Simulation summary

Calculations on antiperovskite Ca₃PN (121) (space group No. 62) with r²SCAN yield a surface energy γ of 0.91 J m-2. Calculations on SrYAl3O7 (space group Cmm2) with HSE06 yield a formation energy from the elements of -3.28 eV/atom. With DD-RSH-CAM with spin-orbit coupling, we obtain for Cs2Rb3Sr2Ta2O8F3 (space group P-1) a calculated electronic band gap of 7.75 eV. Calculations on LiMgMnIn₁₂Al₂As₁₆ (010) (space group No. 42) with r²SCAN (remark: on the LiMgMnIn2As4 side of (010), O next to Li and Mg, H to As) yield a H₂O dissociated-state energy with the fragments next to each other (r2SCAN meta-GGA) of -1.58 eV. With HSE06, we obtain for Mg₂GeO₄ (space group No. 227) a calculated smallest direct gap of 5.25 eV, a mass density of 4.39 g cm⁻³ and an energy above the convex hull of competing phases of -14 meV/atom. When it is measured, the density is 4.38 g/cm³ (spinel). When Mg2GeO4 (spinel, Fd-3m) is measured, the optical gap is 5.1 eV (film, spectroscopic ellipsometry). Calculations on H₆Si₂C₂O₃ (space group No. 150) with HSE06+D3 yield a formation energy from the elements of -1.17 eV/atom. With PBEsol, we obtain for In2Zr8N9 (space group R-3m) a formation energy from the elements of -1.62 eV/atom. With HSE06, we obtain for Ca3Cu12PdO16 (space group Fmm2) a mass density of 5.94 g cm⁻³ and an energy above the convex hull of competing phases of 87 meV/atom. Calculations on Dy2O2(O2) (space group C2/m) with r²SCAN yield a bulk modulus of 156 GPa. Calculations on wurtzite AlP (space group P63mc) with r²SCAN yield a bulk modulus of 90 GPa. In the lab, AlP (F-43m) shows a bulk modulus of 95 GPa. With r²SCAN+D4, we obtain for Hg₃Bi₂Sb₂ (space group No. 166) a mass density of 9.95 g cm⁻³, an energy above the convex hull of competing phases of 48 meV/atom and a DOS at the Fermi level of 0.33 per eV per atom. With r²SCAN+rVV10, we obtain for Y₃N₂ (space group No. 166) (remark: the magnetic order is undecided) a net spin moment of 0.03 μB/atom. With r²SCAN, we obtain for Co2Ir3 (space group C2/m) a highest magnetic moment on any atom of 1.85 μ_B, a magnetization of 0.69 T, a magnitude of the spin polarisation P at the Fermi energy of 9 % and an energy gain of the FM state over the most stable alternative spin configuration of 12 meV per magnetic atom. Calculations on HfZrFe₄Si₂ (112) (space group No. 123) (non-spin-polarized) with PBEsol yield a work function Φ of 4.25 eV. Calculations on Mg₂TiSnAs₄ (101) (space group No. 121) with r²SCAN+rVV10 yield a surface energy γ of 0.85 J m-2. With r²SCAN+rVV10, we obtain for KHgAs (space group P63/mmc) a G-modulus of 20 GPa and an elastic modulus of 49 GPa.